PBEsol run on Ca2AuAl7 in P-4m2 finished: bulk modulus = 67 GPa
PBEsol run on InGaBAlAs4 in Pm finished: bulk modulus = 73 GPa